Computed values

rev-vdW-DF2 run on CH₃OH on Ir(211) with 9.1 preadsorbed CO per nm², in-plane cell area 1.09 nm² finished: net Bader charge on the adsorbate = 0.10 e, work function change on adsorption = -0.29 eV, highest harmonic wavenumber of the adsorbate = 3310 cm-1